CO2-loss channel of F2(HO)Si–OCOF | OrbMol (a learned potential, on PBE0 structures) | energy barrier 0.936 eV | reaction energy ΔE -0.911 eV
CF2-loss channel of F3Si–CF3 | OrbMol (a learned potential, on PBE0 structures) | energy barrier 1.165 eV | reaction energy ΔE 0.461 eV
HCOF exchanging with F2(H3C)Si-OCF3 | CCSD(T) at the basis limit | energy barrier 1.425 eV | reaction energy ΔE -0.425 eV
HF + F3Si-OCF3 reaction | OrbMol (a learned potential, on PBE0 structures) | energy barrier 1.004 eV | reaction energy ΔE -0.461 eV
COF2 leaving H(H3C)2Si-OCF3 | OrbMol (a learned potential, on PBE0 structures) | energy barrier 1.435 eV | reaction energy ΔE 0.014 eV
CO leaving H3Si-OCF | CCSD(T) at the basis limit | energy barrier 0.519 eV | reaction energy ΔE -2.396 eV
CF3COF-loss channel of (H3C)3Si–OCF2CF3 | MP2 (Psi4) | energy barrier 1.556 eV | reaction energy ΔE 0.027 eV
C2F4 leaving H2(H3C)Si-CF2CF3 | OrbMol (a learned potential, on PBE0 structures) | energy barrier 2.287 eV | reaction energy ΔE 0.251 eV
CF3COF-loss channel of (H3SiO)3Si–OCF2CF3 | MP2 (PySCF) | energy barrier 1.595 eV | reaction energy ΔE -0.028 eV
the reaction of HF with H2FSi-OSiH3 | OrbMol (a learned potential, on PBE0 structures) | energy barrier 0.602 eV | reaction energy ΔE -0.168 eV
C2F4 leaving H2(HO)Si-CF2CF3 | OrbMol (a learned potential, on PBE0 structures) | energy barrier 2.072 eV | reaction energy ΔE 0.060 eV
the reaction of HF with F2(H3SiO)Si-OSiH3 | OrbMol (a learned potential, on PBE0 structures) | energy barrier 0.804 eV | reaction energy ΔE -0.101 eV
combined attack of HF and H2O on F2(HO)Si–OSiH3 | B3LYP-D4 (PySCF) | energy barrier 0.115 eV | reaction energy ΔE -0.034 eV
combined attack of HF and CH3OH on F2(H3C)Si–OSiF3 | OrbMol (a learned potential, on PBE0 structures) | energy barrier 0.340 eV | reaction energy ΔE -0.199 eV
CF2 inserting at F2Si in an F-capped Si2O2 ring | ωB97M-V (PySCF, def2-TZVPD) | energy barrier 0.067 eV | reaction energy ΔE -1.746 eV
CF2-loss channel of (H3C)3Si–CF3 | OrbMol (a learned potential, on PBE0 structures) | energy barrier 1.665 eV | reaction energy ΔE 0.761 eV
combined attack of HF and H2O on F3Si–OSiF3 | CCSD(T) (PySCF, basis: jun-cc-pV(T+d)Z, threshold: 0.0001) | energy barrier 0.134 eV | reaction energy ΔE -0.082 eV
COF2-loss channel of HF2Si–OCF3 | OrbMol (a learned potential, on PBE0 structures) | energy barrier 1.289 eV | reaction energy ΔE -0.134 eV
C2F4-loss channel of H(H3C)2Si–CF2CF3 | OrbMol (a learned potential, on PBE0 structures) | energy barrier 2.325 eV | reaction energy ΔE 0.238 eV
C2H4 leaving H3Si-CH2CH2F | CCSD(T) at the basis limit | energy barrier 1.469 eV | reaction energy ΔE -0.836 eV
COF2 leaving H3Si-OCF3 | OrbMol (a learned potential, on PBE0 structures) | energy barrier 1.395 eV | reaction energy ΔE -0.032 eV
2HF + F2(HO)Si-OH reaction | B3LYP-D4 (PySCF) | energy barrier -0.045 eV | reaction energy ΔE -0.322 eV